DFT results

crystal & symmetry & method & result \\
\hline
PrNd$_2$Pm$_3$N$_6$ (praseodymium neodymium promethium nitride) & C2/m & DFT (r2SCAN) & m$_e$* (DOS) 0.38 mₑ; effective DOS N$_c$ (T = 300 K) 5.8e+18 cm⁻³; energy difference between the first and second conduction bands 1.13 eV; effective mass of holes 0.46 mₑ; density of states effective mass of holes 1.2 mₑ; 300 K effective density of valence-band states N$_V$ 3.4e+19 cm⁻³ \\
C$_7$H$_{13}$N$_5$ & P$\bar{1}$ & r²SCAN+rVV10 & m$_e$* (DOS) 9.2 mₑ; effective DOS N$_c$ (T = 300 K) 7.1e+20 cm⁻³; energy difference between the first and second conduction bands 0.02 eV; effective mass of holes 6.6 mₑ; density of states effective mass of holes 7.2 mₑ; 300 K effective density of valence-band states N$_V$ 4.9e+20 cm⁻³ \\
NiSO$_4$ & Cmcm & r²SCAN+U & m$_e$* (DOS) 13 mₑ; effective DOS N$_c$ (T = 300 K) 1.1e+21 cm⁻³; ΔE to next CB (same spin) 0.00 eV; effective mass of holes 1.8 mₑ; density of states effective mass of holes 1.8 mₑ; 300 K effective density of valence-band states N$_V$ 6e+19 cm⁻³ \\
CsHSi$_2$O$_5$ & Pnma & DFT (r2SCAN) & m$_e$* (DOS) 0.50 mₑ; effective DOS N$_c$ (T = 300 K) 8.9e+18 cm⁻³; energy difference between the first and second conduction bands 0.95 eV; effective mass of holes 7.9 mₑ; density of states effective mass of holes 11 mₑ; 300 K effective density of valence-band states N$_V$ 9.6e+20 cm⁻³ \\
SrBi$_2$PtO$_6$ (strontium bismuth platinum oxide) & R3 & DFT (r2SCAN) & m$_e$* (DOS) 2.0 mₑ; effective DOS N$_c$ (T = 300 K) 7.1e+19 cm⁻³; energy difference between the first and second conduction bands 0.75 eV; effective mass of holes 3.2 mₑ; density of states effective mass of holes 5.9 mₑ; 300 K effective density of valence-band states N$_V$ 3.6e+20 cm⁻³ \\
CsSnBi & P63mc & r²SCAN+rVV10 & m$_e$* (DOS) 0.46 mₑ; effective DOS N$_c$ (T = 300 K) 7.9e+18 cm⁻³; energy difference between the first and second conduction bands 0.25 eV; effective mass of holes 0.19 mₑ; density of states effective mass of holes 0.65 mₑ; 300 K effective density of valence-band states N$_V$ 1.3e+19 cm⁻³ \\
K$_2$PdBr$_4$F$_2$ & C2/m & r²SCAN+rVV10 & m$_e$* (DOS) 1.8 mₑ; effective DOS N$_c$ (T = 300 K) 6.3e+19 cm⁻³; energy difference between the first and second conduction bands 0.91 eV; effective mass of holes 1.1 mₑ; density of states effective mass of holes 1.6 mₑ; 300 K effective density of valence-band states N$_V$ 4.9e+19 cm⁻³ \\
Cs$_2$RbTlCl$_4$ (cesium rubidium thallium chloride) & P2/m & r²SCAN+rVV10 & m$_e$* (DOS) 0.82 mₑ; effective DOS N$_c$ (T = 300 K) 1.9e+19 cm⁻³; energy difference between the first and second conduction bands 0.71 eV; effective mass of holes 2.5 mₑ; density of states effective mass of holes 2.9 mₑ; 300 K effective density of valence-band states N$_V$ 1.3e+20 cm⁻³ \\
Zn$_4$O$_3$S & I$\bar{4}$2m & DFT (r2SCAN) & m$_e$* (DOS) 0.19 mₑ; effective DOS N$_c$ (T = 300 K) 2e+18 cm⁻³; energy difference between the first and second conduction bands 3.63 eV; effective mass of holes 1.6 mₑ; density of states effective mass of holes 3.4 mₑ; 300 K effective density of valence-band states N$_V$ 1.6e+20 cm⁻³ \\
Be2PtBr8 & C2/m & r²SCAN+rVV10 & m$_e$* (DOS) 13 mₑ; effective DOS N$_c$ (T = 300 K) 1.2e+21 cm⁻³; energy difference between the first and second conduction bands 0.07 eV; effective mass of holes 1.7 mₑ; density of states effective mass of holes 2.9 mₑ; 300 K effective density of valence-band states N$_V$ 1.2e+20 cm⁻³ \\
SrMg30CoO32 & P4/mmm & r²SCAN+U & m$_e$* (DOS) 7.9 mₑ; effective DOS N$_c$ (T = 300 K) 5.6e+20 cm⁻³; ΔE to next CB (same spin) 0.78 eV; separation between E$_c$↑ and E$_c$↓ 0.82 eV; effective mass of holes 1.8 mₑ; density of states effective mass of holes 3.9 mₑ \\
Ag2FeScO4 & P-3m1 & r²SCAN+U & m$_e$* (DOS) 9.0 mₑ; effective DOS N$_c$ (T = 300 K) 6.8e+20 cm⁻³; ΔE to next CB (same spin) 0.00 eV; effective mass of holes 2.6 mₑ; density of states effective mass of holes 5.5 mₑ; 300 K effective density of valence-band states N$_V$ 3.3e+20 cm⁻³ \\
hexagonal BaAl$_2$O$_4$ & P6$_3$ & DFT (r2SCAN) & m$_e$* (DOS) 0.46 mₑ; effective DOS N$_c$ (T = 300 K) 7.9e+18 cm⁻³; energy difference between the first and second conduction bands 1.11 eV; effective mass of holes 6.7 mₑ; density of states effective mass of holes 7.8 mₑ; 300 K effective density of valence-band states N$_V$ 5.5e+20 cm⁻³ \\
Rb$_2$LiGdI$_6$ (rubidium lithium gadolinium iodide) & Fm$\bar{3}$m & r²SCAN+rVV10 & m$_e$* (DOS) 26 mₑ; effective DOS N$_c$ (T = 300 K) 3.3e+21 cm⁻³; ΔE to next CB (same spin) 0.04 eV; separation between E$_c$↑ and E$_c$↓ 0.68 eV; effective mass of holes 1.2 mₑ; density of states effective mass of holes 4.5 mₑ \\
C3H3InO6 & P63 & r²SCAN+rVV10 & m$_e$* (DOS) 10 mₑ; effective DOS N$_c$ (T = 300 K) 8.4e+20 cm⁻³; energy difference between the first and second conduction bands 0.00 eV; effective mass of holes 11 mₑ; density of states effective mass of holes 6.7 mₑ; 300 K effective density of valence-band states N$_V$ 4.4e+20 cm⁻³ \\
NH4CN7 & P21 & r²SCAN+rVV10 & m$_e$* (DOS) 19 mₑ; effective DOS N$_c$ (T = 300 K) 2e+21 cm⁻³; energy difference between the first and second conduction bands 0.07 eV; effective mass of holes 11 mₑ; density of states effective mass of holes 11 mₑ; 300 K effective density of valence-band states N$_V$ 8.9e+20 cm⁻³ \\
Na$_3$Np$_2$NbN$_6$ (sodium neptunium niobium nitride) & P$\bar{1}$ & DFT (r2SCAN) & m$_e$* (DOS) 6.3 mₑ; effective DOS N$_c$ (T = 300 K) 3.9e+20 cm⁻³; ΔE to next CB (same spin) 0.07 eV; effective mass of holes 26 mₑ; density of states effective mass of holes 14 mₑ; 300 K effective density of valence-band states N$_V$ 1.3e+21 cm⁻³ \\
Li$_3$AlGeO$_5$ & Pna2$_1$ & DFT (r2SCAN) & m$_e$* (DOS) 0.51 mₑ; effective DOS N$_c$ (T = 300 K) 9.2e+18 cm⁻³; energy difference between the first and second conduction bands 0.47 eV; effective mass of holes 13 mₑ; density of states effective mass of holes 17 mₑ; 300 K effective density of valence-band states N$_V$ 1.7e+21 cm⁻³ \\
Ba$_2$PrPaS$_6$ (barium praseodymium protactinium sulfide) & P2$_1$/c & r²SCAN+rVV10 & m$_e$* (DOS) 20 mₑ; effective DOS N$_c$ (T = 300 K) 2.2e+21 cm⁻³; energy difference between the first and second conduction bands 0.00 eV; effective mass of holes 3.7 mₑ; density of states effective mass of holes 9.7 mₑ; 300 K effective density of valence-band states N$_V$ 7.5e+20 cm⁻³ \\
antifluorite Li$_2$Te & Fm$\bar{3}$m & DFT (r2SCAN) & m$_e$* (DOS) 0.77 mₑ; effective DOS N$_c$ (T = 300 K) 1.7e+19 cm⁻³; energy difference between the first and second conduction bands 2.04 eV; effective mass of holes 0.79 mₑ; density of states effective mass of holes 2.6 mₑ; 300 K effective density of valence-band states N$_V$ 1e+20 cm⁻³ \\
Ba$_2$CuTaO$_6$ (barium copper tantalum oxide) & Fm$\bar{3}$m & DFT (r2SCAN) & m$_e$* (DOS) 8.2 mₑ; effective DOS N$_c$ (T = 300 K) 5.9e+20 cm⁻³; ΔE to next CB (same spin) 0.01 eV; effective mass of holes 1.5 mₑ; density of states effective mass of holes 4.1 mₑ; 300 K effective density of valence-band states N$_V$ 2.1e+20 cm⁻³ \\
Ba$_2$Al$_6$O$_{11}$ (barium aluminum oxide) & Pnnm & DFT (r2SCAN) & m$_e$* (DOS) 0.43 mₑ; effective DOS N$_c$ (T = 300 K) 7.1e+18 cm⁻³; energy difference between the first and second conduction bands 0.13 eV; effective mass of holes 27 mₑ; density of states effective mass of holes 12 mₑ; 300 K effective density of valence-band states N$_V$ 1e+21 cm⁻³ \\
SnTa(PO$_4$)$_3$ & R3c & DFT (r2SCAN) & m$_e$* (DOS) 5.6 mₑ; effective DOS N$_c$ (T = 300 K) 3.3e+20 cm⁻³; energy difference between the first and second conduction bands 0.03 eV; effective mass of holes 5.1 mₑ; density of states effective mass of holes 3.9 mₑ; 300 K effective density of valence-band states N$_V$ 1.9e+20 cm⁻³ \\
ordered Ge$_{0.4375}$Si$_{0.5625}$ & P1 & DFT (r2SCAN) & m$_e$* (DOS) 0.58 mₑ; effective DOS N$_c$ (T = 300 K) 1.1e+19 cm⁻³; energy difference between the first and second conduction bands 0.03 eV; effective mass of holes 0.30 mₑ; density of states effective mass of holes 0.78 mₑ; 300 K effective density of valence-band states N$_V$ 1.7e+19 cm⁻³ \\
C$_5$H$_5$Br$_3$GaN & P2$_1$/c & r²SCAN+rVV10 & m$_e$* (DOS) 7.5 mₑ; effective DOS N$_c$ (T = 300 K) 5.1e+20 cm⁻³; energy difference between the first and second conduction bands 0.00 eV; effective mass of holes 9.4 mₑ; density of states effective mass of holes 13 mₑ; 300 K effective density of valence-band states N$_V$ 1.1e+21 cm⁻³ \\
Pr$_3$WO$_6$(BO$_3$) & P6$_3$ & DFT (r2SCAN) & m$_e$* (DOS) 3.5 mₑ; effective DOS N$_c$ (T = 300 K) 1.7e+20 cm⁻³; energy difference between the first and second conduction bands 0.14 eV; effective mass of holes 5.3 mₑ; density of states effective mass of holes 12 mₑ; 300 K effective density of valence-band states N$_V$ 1e+21 cm⁻³ \\
Sr$_3$(BO$_3$)As & P6$_3$/mmc & DFT (r2SCAN) & m$_e$* (DOS) 0.29 mₑ; effective DOS N$_c$ (T = 300 K) 3.9e+18 cm⁻³; energy difference between the first and second conduction bands 0.36 eV; effective mass of holes 1.1 mₑ; density of states effective mass of holes 6.3 mₑ; 300 K effective density of valence-band states N$_V$ 4e+20 cm⁻³ \\
C$_8$H$_4$Br$_2$O$_2$ & C2/c & r²SCAN+rVV10 & m$_e$* (DOS) 5.5 mₑ; effective DOS N$_c$ (T = 300 K) 3.2e+20 cm⁻³; energy difference between the first and second conduction bands 0.00 eV; effective mass of holes 3.8 mₑ; density of states effective mass of holes 3.7 mₑ; 300 K effective density of valence-band states N$_V$ 1.8e+20 cm⁻³ \\
Rb2ThI4Cl2 & C2/m & r²SCAN+rVV10 & m$_e$* (DOS) 2.7 mₑ; effective DOS N$_c$ (T = 300 K) 1.1e+20 cm⁻³; energy difference between the first and second conduction bands 0.07 eV; effective mass of holes 2.2 mₑ; density of states effective mass of holes 3.2 mₑ; 300 K effective density of valence-band states N$_V$ 1.5e+20 cm⁻³ \\
FeTaMoO$_6$ (iron tantalum molybdenum oxide) & P4$_2$nm & r²SCAN+U & m$_e$* (DOS) 6.1 mₑ; effective DOS N$_c$ (T = 300 K) 3.8e+20 cm⁻³; ΔE to next CB (same spin) 0.00 eV; effective mass of holes 9.8 mₑ; density of states effective mass of holes 21 mₑ; 300 K effective density of valence-band states N$_V$ 2.3e+21 cm⁻³ \\
K$_3$InNp$_2$S$_6$ (potassium indium neptunium sulfide) & C2/m & r²SCAN+rVV10 & m$_e$* (DOS) 0.74 mₑ; effective DOS N$_c$ (T = 300 K) 1.6e+19 cm⁻³; ΔE to next CB (same spin) 0.94 eV; separation between E$_c$↑ and E$_c$↓ 0.34 eV; effective mass of holes 2.0 mₑ; density of states effective mass of holes 2.1 mₑ \\
Cs$_2$AgPu$_3$O$_{12}$ (cesium silver plutonium oxide) & R$\bar{3}$m & DFT (r2SCAN) & m$_e$* (DOS) 3.2 mₑ; effective DOS N$_c$ (T = 300 K) 1.4e+20 cm⁻³; ΔE to next CB (same spin) 0.19 eV; separation between E$_c$↑ and E$_c$↓ 0.04 eV; effective mass of holes 9.6 mₑ; density of states effective mass of holes 8.3 mₑ \\